When gaseous SiHF⁻ (doublet, anion of: fluorosilylene) is calculated with ωB97X-D3(BJ), the charge on the Si atom from Hirshfeld population analysis (HPA) is -0.49 e, the charge on the H atom from Hirshfeld population analysis (HPA) is -0.19 e, the charge on the F atom from Hirshfeld population analysis (HPA) is -0.32 e, the Hirshfeld spin density on Si is 0.90, the Hirshfeld spin density on H is 0.04 and the Hirshfeld spin density on F is 0.06.

We ran ωB97X-D3(BJ) on the reactant-side complex on the gas-phase pathway from HfCl4 + Si(OH)(OSiH3)3 to Hf(OSi(OSiH3)3)Cl3 + HCl (singlet; second reactant: a molecular model of a lone silanol; surface modeled: silica) and found that its H–Cl distance (bond formed in the reaction) is 2.66 Å and its MBO(H–Cl) for the bond formed during the reaction is 0.00.

When oxygen vacancy in low-density amorphous InGaZnO4 (5.24 g/cm³) (168-atom sample no. 1) is calculated with HSE06 (relaxed in HSE06) + transition-state theory with r2SCAN prefactors (remark: a learned potential made the glass; not checked against measurements; corrected for the glass's own relaxation), the Arrhenius Ea of defect diffusivity D, charge +2, 100–400 °C is 1.33 eV and the log10 of the diffusion pre-exponential factor D0 in cm²/s, charge state +2, 100 to 400 °C is -2.1.

We ran DFT-LDA on vacancy-compensated Sc-doped Pca2₁ ZrO2, Sc on 6.25% of cation sites and vacancies on 1.56% of O sites ((001) film at +1% biaxial strain, one quasi-random Zr30Sc2O63 cell, lowest unconstrained path found for polarization reversal in 32 formula units) (remark: not checked against measurements; the path passes a structure below both polar states) and found that its polarisation switching barrier is 28.7 meV per formula unit.

We ran a collision-limit estimate on PBE0-D3(BJ) on the gas-phase reaction WCl5(OSiMe3) → WCl5 + OSiMe3 (remark: not checked against measurements; spin-orbit coupling is treated only roughly) and found that its log10 k∞ (s⁻¹), upper bound, 200 °C is -16.7, its log10 k∞ (s⁻¹), upper bound, 300 °C is -10.4 and its log10 k∞ (s⁻¹), upper bound, 400 °C is -5.9.

We ran CCSD(T)//ωB97X-D3(BJ) on dissociative ionization of gas-phase IrHCl3 by electron impact to give IrCl3⁺ + H + 2e⁻ (remark: not checked against measurements; a ground state's spin is unsure) and found that its thermochemical reaction threshold ΔE(0 K) is 12.08 eV.

When an isolated pair of neutral Co and Lu atoms (lowest electronic state found, positive if the Lu end is positive) is calculated with scalar-relativistic r2SCAN, the dipole moment at a separation of 1.3 Å is 1.34 D, the dipole moment at a separation of 1.4 Å is 1.30 D, the dipole moment at a separation of 1.5 Å is 1.32 D, the dipole moment at a separation of 1.6 Å is 1.32 D, the dipole moment at a separation of 1.8 Å is 1.46 D and the dipole moment at a separation of 2 Å is 1.65 D.

We ran r2SCAN+rVV10 on coherently strained Re on Au(100) (remark: this method missed its lab check on wetting) and found that its layer 1 addition energy per atom, relative to the equilibrium bulk metal (negative: wets) is 2.72 eV, its film growth energy per atom for monolayer 2, referenced to the relaxed bulk metal is -0.83 eV, its film growth energy per atom for monolayer 3, referenced to the relaxed bulk metal is 0.77 eV, its difference in surface energy between the 1 ML-covered and clean substrate, film atoms referenced to the bulk metal is 5.19 J m-2, its cohesive energy per atom of the first monolayer on the substrate, including film–substrate bonding, vs. free atoms (positive = bound) is 5.24 eV and its energy per film atom to move the first monolayer from on top of the substrate to just below its top layer is -1.10 eV.